Within r2SCAN, HfZr2Ag (space group P4/mmm, no. 123) (under biaxial strain of -2% in the (110) plane) is found to have an ε⊥ (normal to the (110) plane) of 2.214 %.